Relaxed structures from a DFT study of Li on Zn's site at the S core of the 30° Shockley partial in ZnS (F-43m)

They can include metastable forms and reference structures, such as a clean host or a free molecule. Learned potentials proposed many of the starting structures, and made any amorphous part.

The host after the guest has left (288 S and 288 Zn atoms), relaxed in r2SCAN:
576
Lattice="20.4859 -18.6917 0.9476 19.2474 18.6917 -1.1336 0 0 15.2456" pbc="T T T"
Zn 12.675 9.668 -0.494
Zn 25.906 9.777 -0.494
S 12.704 12.03 -0.473
S 21.54 5.827 -0.371
Zn 17.07 6.53 -0.393
Zn 23.718 6.637 -0.416
S 17.093 8.885 -0.413
S 23.718 8.961 -0.424
Zn 19.293 9.681 -0.392
S 19.328 12.024 -0.363
S 25.922 12.093 -0.442
Zn 14.926 12.781 -0.389
Zn 21.531 12.829 -0.378
Zn 21.584 3.496 -0.294
S 21.582 15.164 -0.308
Zn 17.2 15.917 -0.282
S 24.04 -0.395 -0.07
Zn 19.619 0.366 -0.076
Zn 26.161 0.452 -0.101
S 17.481 -0.427 -0.009
S 22.03 -3.506 0.122
Zn 24.211 -2.732 0.123
S 28.764 -3.428 0.216
Zn 17.584 -2.745 0.172
Zn 28.743 -5.812 0.288
Zn 13.293 -8.946 0.44
Zn 15.483 -5.883 0.351
S 15.449 -3.596 0.351
S 11.08 -9.701 0.525
S 13.277 -6.644 0.51
Zn 31.005 -2.777 0.544
Zn 8.884 -5.811 0.621
S 35.461 -3.561 0.638
Zn 11.116 -2.696 0.648
S 8.898 -3.497 0.711
Zn 4.542 -2.713 0.791
S 11.145 -0.39 0.836
S 31.192 -0.399 0.826
S 37.79 -0.432 0.782
Zn 9.016 0.411 0.846
Zn 35.621 0.368 0.825
S 4.623 -0.376 0.895
Zn 2.447 0.4 0.941
S 35.748 2.696 1.01
S 9.233 2.751 1.092
Zn 4.804 3.532 1.07
Zn 31.47 3.606 1.134
Zn 11.505 3.43 1.209
S 31.443 5.899 1.216
Zn 7.094 6.641 1.178
Zn 29.265 0.636 1.323
S 11.524 5.801 1.282
S 29.254 2.88 1.358
Zn 13.756 6.517 1.432
Zn 27.013 6.7 1.376
S 13.776 8.884 1.419
S 27.015 9.005 1.402
S 16.07 2.65 1.517
S 18.216 5.791 1.521
S 24.846 5.865 1.487
Zn 20.404 6.585 1.532
S 20.41 8.922 1.513
Zn 15.986 9.655 1.49
Zn 22.603 9.729 1.486
S 16.022 12.008 1.517
S 22.629 12.059 1.521
Zn 18.231 12.795 1.546
Zn 24.829 12.871 1.473
S 22.726 2.72 1.623
Zn 18.249 3.444 1.59
Zn 24.872 3.549 1.557
S 18.286 15.137 1.617
Zn 20.498 15.944 1.607
S 14.245 -0.554 1.792
S 20.758 -0.408 1.845
S 27.336 -0.373 1.833
Zn 22.905 0.397 1.819
Zn 16.303 0.313 1.893
S 23.073 -15.955 2.03
S 25.373 -3.476 2.045
Zn 20.888 -2.736 2.019
Zn 18.709 -15.196 2.082
S 25.361 -12.818 2.094
Zn 20.969 -12.063 2.115
Zn 23.193 -8.939 2.127
S 23.199 -6.6 2.109
Zn 25.394 -5.828 2.122
S 18.722 -3.529 2.082
Zn 27.576 -2.739 2.085
S 18.768 -12.87 2.163
S 20.995 -9.731 2.152
S 27.614 -9.698 2.154
Zn 16.602 -8.976 2.232
Zn 29.833 -8.956 2.227
S 16.589 -6.67 2.249
S 29.857 -6.588 2.209
Zn 18.763 -5.847 2.151
Zn 14.41 -12.043 2.26
S 14.394 -9.738 2.332
Zn 14.356 -2.743 2.295
Zn 9.975 -8.917 2.444
Zn 32.089 -5.888 2.376
Zn 12.181 -5.843 2.434
S 9.968 -6.611 2.513
S 12.16 -3.548 2.533
S 32.128 -3.523 2.452
Zn 34.371 -2.785 2.546
Zn 7.834 -2.696 2.631
S 5.62 -3.496 2.686
S 7.891 -0.364 2.746
S 34.496 -0.436 2.719
Zn 38.9 0.372 2.696
S 1.345 -0.407 2.839
Zn 5.729 0.422 2.809
Zn 32.367 0.424 2.755
Zn 12.445 0.301 2.856
Zn 34.699 3.514 2.926
S 32.483 2.733 3.023
S 5.897 2.76 2.972
Zn 8.135 3.52 2.997
S 12.63 2.667 3.129
S 8.19 5.869 3.084
Zn 30.346 6.689 3.138
Zn 10.426 6.586 3.18
S 10.448 8.951 3.194
Zn 28.113 3.65 3.276
S 28.137 5.936 3.27
Zn 12.675 9.668 3.317
Zn 25.906 9.777 3.317
S 12.704 12.03 3.339
Zn 14.878 3.353 3.382
S 14.871 5.738 3.352
S 21.54 5.827 3.441
Zn 17.07 6.53 3.418
Zn 23.718 6.637 3.396
S 17.093 8.885 3.399
S 23.718 8.961 3.387
Zn 19.293 9.681 3.419
S 19.328 12.024 3.448
S 25.922 12.093 3.369
Zn 14.926 12.781 3.422
Zn 21.531 12.829 3.434
S 19.417 2.697 3.515
S 26.004 2.756 3.468
Zn 21.584 3.496 3.518
S 21.582 15.164 3.504
Zn 17.2 15.917 3.529
S 24.04 -0.395 3.741
Zn 19.62 0.366 3.735
Zn 26.161 0.452 3.711
S 17.482 -0.427 3.802
Zn 21.988 -15.175 3.942
S 22.03 -3.506 3.934
Zn 24.211 -2.732 3.934
S 19.781 -15.987 3.98
S 22.059 -12.841 4.015
Zn 24.267 -12.046 4.002
S 24.304 -9.704 4.032
S 26.532 -6.571 4.036
Zn 22.068 -5.839 4.012
S 28.764 -3.428 4.027
Zn 17.584 -2.744 3.983
Zn 17.687 -12.08 4.078
S 17.698 -9.763 4.129
Zn 19.889 -8.954 4.062
Zn 26.511 -8.926 4.055
S 19.883 -6.629 4.054
Zn 28.743 -5.812 4.099
S 15.478 -12.861 4.153
Zn 15.483 -5.883 4.162
S 15.449 -3.596 4.163
S 11.08 -9.701 4.336
Zn 13.293 -8.946 4.251
S 13.277 -6.644 4.321
Zn 8.884 -5.811 4.432
S 35.461 -3.561 4.449
Zn 31.005 -2.777 4.356
S 8.898 -3.497 4.522
Zn 11.116 -2.696 4.46
Zn 4.542 -2.713 4.602
S 11.146 -0.39 4.647
S 31.192 -0.399 4.638
S 37.79 -0.432 4.593
Zn 35.621 0.368 4.636
S 4.623 -0.376 4.706
Zn 9.017 0.41 4.657
Zn 2.447 0.4 4.752
S 35.748 2.696 4.821
S 9.233 2.75 4.903
Zn 4.804 3.532 4.882
Zn 31.47 3.606 4.946
Zn 11.505 3.429 5.021
S 31.443 5.899 5.028
Zn 7.094 6.641 4.989
Zn 29.265 0.636 5.135
S 11.525 5.801 5.093
S 29.254 2.88 5.169
Zn 13.756 6.517 5.243
Zn 27.013 6.7 5.188
S 13.776 8.885 5.23
S 27.015 9.005 5.213
S 16.07 2.651 5.328
S 18.216 5.791 5.332
S 24.846 5.865 5.299
Zn 20.404 6.585 5.343
S 20.41 8.922 5.324
Zn 15.986 9.655 5.301
Zn 22.603 9.729 5.298
S 16.022 12.008 5.328
S 22.629 12.059 5.333
Zn 24.829 12.871 5.285
S 22.726 2.72 5.435
Zn 18.25 3.444 5.401
Zn 24.872 3.549 5.368
Zn 18.231 12.795 5.357
S 18.286 15.137 5.429
Zn 20.498 15.944 5.418
S 14.245 -0.554 5.604
S 27.336 -0.373 5.645
Zn 22.905 0.397 5.63
S 20.758 -0.408 5.657
Zn 16.302 0.313 5.705
S 23.073 -15.955 5.842
Zn 20.887 -2.736 5.83
Zn 18.709 -15.195 5.893
S 25.361 -12.819 5.905
Zn 20.969 -12.063 5.927
Zn 23.193 -8.939 5.938
S 23.199 -6.6 5.921
Zn 25.394 -5.828 5.934
S 18.722 -3.529 5.893
S 25.373 -3.476 5.856
Zn 27.576 -2.739 5.897
S 18.768 -12.87 5.974
S 20.995 -9.731 5.963
S 27.614 -9.698 5.965
Zn 16.602 -8.976 6.043
Zn 29.833 -8.956 6.038
S 29.857 -6.588 6.02
Zn 18.763 -5.847 5.962
Zn 14.41 -12.043 6.071
S 14.394 -9.738 6.143
S 16.589 -6.67 6.06
Zn 14.356 -2.743 6.106
Zn 32.089 -5.888 6.188
Zn 12.18 -5.843 6.245
Zn 9.975 -8.917 6.255
S 9.968 -6.611 6.325
S 12.16 -3.548 6.345
S 32.128 -3.523 6.263
Zn 34.371 -2.785 6.358
Zn 7.834 -2.696 6.443
S 5.62 -3.496 6.497
S 34.496 -0.436 6.53
Zn 38.9 0.372 6.507
S 7.891 -0.364 6.558
Zn 5.729 0.422 6.62
Zn 32.367 0.424 6.566
S 1.345 -0.407 6.65
Zn 12.444 0.3 6.668
Zn 34.699 3.514 6.738
S 32.483 2.733 6.834
S 5.897 2.76 6.784
Zn 8.135 3.52 6.808
S 12.63 2.667 6.941
S 8.19 5.869 6.896
Zn 30.346 6.689 6.949
Zn 10.426 6.586 6.992
S 10.448 8.951 7.005
Zn 28.113 3.65 7.088
S 28.137 5.936 7.082
Zn 12.675 9.668 7.128
Zn 25.906 9.777 7.129
Zn 14.877 3.353 7.193
S 14.871 5.738 7.163
Zn 17.07 6.53 7.23
Zn 23.717 6.637 7.207
S 17.093 8.885 7.21
S 23.718 8.961 7.198
Zn 19.293 9.681 7.231
S 12.704 12.03 7.15
S 25.922 12.093 7.181
Zn 14.926 12.781 7.234
Zn 21.531 12.829 7.245
S 19.417 2.697 7.326
S 26.004 2.756 7.279
Zn 21.584 3.496 7.329
S 21.54 5.827 7.252
S 19.328 12.024 7.259
S 21.582 15.164 7.315
Zn 17.2 15.917 7.341
Zn 19.619 0.366 7.546
Zn 26.161 0.452 7.522
S 17.481 -0.427 7.614
S 24.04 -0.395 7.553
S 22.03 -3.506 7.745
Zn 24.211 -2.732 7.746
S 19.781 -15.987 7.791
Zn 21.988 -15.175 7.753
S 22.059 -12.841 7.826
Zn 24.267 -12.046 7.814
S 24.304 -9.704 7.844
S 26.532 -6.571 7.847
Zn 22.068 -5.839 7.823
S 28.764 -3.428 7.839
Zn 17.584 -2.744 7.794
Zn 17.687 -12.08 7.889
S 17.698 -9.763 7.94
Zn 19.889 -8.954 7.873
Zn 26.511 -8.926 7.867
S 19.883 -6.629 7.865
Zn 28.743 -5.812 7.911
S 15.478 -12.861 7.964
Zn 15.483 -5.883 7.973
S 15.449 -3.596 7.974
S 11.08 -9.701 8.147
Zn 13.293 -8.946 8.063
S 13.277 -6.644 8.133
Zn 8.884 -5.811 8.244
Zn 31.005 -2.777 8.167
S 35.461 -3.561 8.261
S 8.898 -3.497 8.334
Zn 11.116 -2.696 8.272
Zn 4.542 -2.713 8.414
S 31.192 -0.399 8.449
S 37.79 -0.432 8.404
Zn 35.621 0.368 8.448
S 4.623 -0.376 8.517
S 11.145 -0.39 8.459
Zn 9.016 0.411 8.469
Zn 2.447 0.4 8.563
S 35.748 2.696 8.633
S 9.233 2.751 8.715
Zn 4.804 3.531 8.693
Zn 11.505 3.429 8.832
Zn 31.47 3.606 8.757
S 31.443 5.899 8.839
Zn 7.094 6.641 8.801
Zn 29.265 0.636 8.946
S 11.525 5.801 8.905
S 29.254 2.88 8.981
Zn 27.013 6.7 8.999
S 13.776 8.885 9.042
S 27.015 9.005 9.024
S 16.069 2.651 9.14
S 18.215 5.791 9.144
S 24.846 5.865 9.11
Zn 13.756 6.517 9.055
S 20.41 8.922 9.136
Zn 15.986 9.655 9.112
Zn 22.603 9.729 9.109
S 16.022 12.008 9.14
S 22.629 12.059 9.144
Zn 24.829 12.87 9.096
S 22.726 2.72 9.246
Zn 18.249 3.444 9.213
Zn 24.872 3.549 9.179
Zn 20.404 6.585 9.155
Zn 18.232 12.795 9.168
S 18.286 15.137 9.24
Zn 20.498 15.944 9.229
S 14.245 -0.554 9.415
Zn 22.905 0.397 9.442
S 20.758 -0.408 9.468
S 27.336 -0.373 9.456
Zn 16.302 0.313 9.516
Zn 20.887 -2.736 9.642
S 23.073 -15.955 9.653
Zn 18.709 -15.196 9.705
S 25.361 -12.819 9.716
Zn 20.969 -12.062 9.738
Zn 23.193 -8.939 9.75
S 23.199 -6.6 9.732
Zn 25.394 -5.828 9.745
S 18.722 -3.529 9.705
S 25.373 -3.476 9.668
Zn 27.576 -2.739 9.708
S 18.768 -12.87 9.786
S 20.995 -9.731 9.774
S 27.614 -9.698 9.776
Zn 29.833 -8.956 9.85
S 29.857 -6.588 9.831
Zn 18.763 -5.847 9.773
Zn 14.41 -12.043 9.883
Zn 16.602 -8.976 9.854
S 16.589 -6.67 9.872
Zn 14.356 -2.743 9.917
S 14.394 -9.738 9.954
Zn 32.089 -5.888 9.999
Zn 9.975 -8.918 10.067
S 9.968 -6.612 10.136
Zn 12.18 -5.843 10.056
S 32.128 -3.523 10.075
S 12.16 -3.548 10.156
Zn 34.371 -2.785 10.169
S 5.62 -3.496 10.309
Zn 7.834 -2.696 10.254
S 34.496 -0.436 10.342
Zn 38.9 0.372 10.319
S 7.891 -0.364 10.369
Zn 5.729 0.422 10.431
Zn 32.367 0.424 10.378
S 1.345 -0.407 10.462
Zn 12.444 0.3 10.48
Zn 34.699 3.514 10.549
S 32.483 2.733 10.645
S 5.897 2.76 10.595
Zn 8.135 3.52 10.619
S 8.19 5.869 10.707
S 12.63 2.667 10.752
Zn 10.425 6.586 10.803
Zn 30.346 6.688 10.761
S 10.448 8.951 10.817
Zn 28.113 3.649 10.899
S 28.137 5.936 10.893
Zn 12.675 9.668 10.94
Zn 25.906 9.777 10.94
Zn 14.877 3.353 11.004
S 14.871 5.738 10.975
Zn 17.07 6.53 11.041
Zn 23.718 6.637 11.018
S 17.093 8.885 11.022
S 23.718 8.961 11.01
Zn 19.293 9.681 11.042
S 12.704 12.03 10.961
S 25.922 12.093 10.992
Zn 14.926 12.781 11.045
S 19.417 2.697 11.138
S 26.004 2.756 11.091
Zn 21.584 3.496 11.14
S 21.54 5.827 11.063
S 19.328 12.024 11.071
Zn 21.531 12.829 11.056
S 21.582 15.164 11.127
Zn 17.2 15.917 11.152
Zn 26.161 0.452 11.334
S 17.481 -0.427 11.425
S 24.04 -0.395 11.364
Zn 19.619 0.366 11.358
S 19.781 -15.987 11.603
Zn 21.988 -15.175 11.564
S 22.059 -12.841 11.638
Zn 24.267 -12.046 11.625
Zn 22.068 -5.839 11.635
S 22.03 -3.506 11.557
Zn 17.584 -2.744 11.606
Zn 24.211 -2.732 11.557
Zn 17.687 -12.08 11.701
S 24.304 -9.704 11.655
Zn 19.889 -8.954 11.685
Zn 26.511 -8.926 11.678
S 19.883 -6.629 11.677
S 26.532 -6.571 11.659
Zn 28.743 -5.812 11.722
S 28.764 -3.428 11.65
S 15.478 -12.861 11.775
S 17.698 -9.763 11.751
Zn 15.483 -5.883 11.785
S 15.45 -3.596 11.786
Zn 13.293 -8.946 11.874
S 13.277 -6.644 11.944
S 11.08 -9.702 11.959
Zn 31.005 -2.777 11.978
Zn 8.884 -5.811 12.055
S 35.461 -3.561 12.072
S 8.898 -3.497 12.145
Zn 11.115 -2.696 12.083
Zn 4.542 -2.713 12.225
S 37.79 -0.432 12.216
S 4.623 -0.376 12.329
S 11.146 -0.389 12.271
S 31.192 -0.399 12.261
Zn 9.016 0.411 12.279
Zn 35.621 0.368 12.259
Zn 2.447 0.4 12.375
S 35.748 2.696 12.444
S 9.233 2.751 12.526
Zn 4.804 3.532 12.504
Zn 11.505 3.429 12.643
Zn 31.47 3.606 12.568
Zn 7.094 6.641 12.612
S 11.524 5.801 12.716
S 31.443 5.899 12.65
Zn 29.265 0.636 12.758
S 29.254 2.88 12.792
Zn 27.013 6.7 12.81
S 27.015 9.005 12.836
S 24.846 5.865 12.921
Zn 13.756 6.517 12.866
S 13.776 8.884 12.853
S 20.411 8.922 12.947
Zn 15.986 9.655 12.924
Zn 22.603 9.729 12.921
Zn 24.829 12.871 12.908
S 16.07 2.651 12.951
Zn 18.25 3.444 13.024
Zn 24.872 3.549 12.991
S 18.216 5.791 12.955
Zn 20.404 6.585 12.966
S 16.022 12.008 12.951
S 22.629 12.059 12.956
Zn 18.231 12.795 12.98
Zn 20.498 15.944 13.041
S 22.726 2.72 13.057
S 18.286 15.137 13.052
S 14.245 -0.553 13.226
S 20.758 -0.408 13.28
S 27.336 -0.373 13.268
Zn 16.303 0.313 13.327
Zn 22.905 0.397 13.253
S 23.073 -15.955 13.464
Zn 18.709 -15.196 13.516
S 25.361 -12.818 13.528
Zn 20.969 -12.062 13.549
S 23.199 -6.6 13.543
S 18.722 -3.529 13.516
S 25.373 -3.476 13.479
Zn 20.887 -2.736 13.453
Zn 27.576 -2.739 13.519
S 18.768 -12.87 13.597
S 20.995 -9.731 13.586
S 27.614 -9.698 13.588
Zn 23.193 -8.939 13.561
S 29.857 -6.588 13.643
Zn 18.763 -5.847 13.585
Zn 25.394 -5.828 13.556
Zn 14.41 -12.043 13.694
Zn 16.602 -8.976 13.666
Zn 29.833 -8.956 13.661
S 16.589 -6.67 13.683
Zn 14.357 -2.743 13.728
S 14.394 -9.738 13.766
Zn 32.089 -5.888 13.811
Zn 9.975 -8.918 13.878
S 9.968 -6.611 13.947
Zn 12.18 -5.843 13.868
S 32.128 -3.523 13.886
S 12.16 -3.548 13.967
Zn 34.371 -2.785 13.981
S 5.62 -3.496 14.12
Zn 7.834 -2.696 14.065
Zn 38.9 0.372 14.13
S 7.891 -0.364 14.18
S 34.496 -0.436 14.153
Zn 5.729 0.422 14.243
Zn 32.367 0.424 14.189
S 1.345 -0.407 14.273
Zn 12.447 0.301 14.294
S 5.897 2.76 14.407
Zn 8.135 3.52 14.431
Zn 34.699 3.514 14.361
S 32.483 2.733 14.457
S 8.19 5.869 14.519
S 12.63 2.668 14.564
Zn 10.425 6.586 14.614
Zn 30.346 6.689 14.572
S 10.448 8.951 14.628
Zn 28.113 3.65 14.71
S 28.137 5.936 14.705
Zn 14.878 3.353 14.816
S 14.871 5.738 14.786
S 19.417 2.697 14.949
S 26.004 2.756 14.902
S 19.781 -15.987 15.414
Zn 21.988 -15.175 15.376
S 22.059 -12.841 15.449
Zn 24.267 -12.046 15.436
Zn 22.068 -5.839 15.446
Zn 17.687 -12.08 15.512
S 24.304 -9.704 15.467
Zn 19.889 -8.954 15.496
Zn 26.511 -8.926 15.49
S 19.883 -6.629 15.488
S 26.532 -6.571 15.47
S 15.478 -12.861 15.587
S 17.698 -9.763 15.563
